r2SCAN meta-GGA predicts that Sc3SeS (space group P2/m) has an average Sc-site bond length (6 nearest neighbors) of 2.870 Å.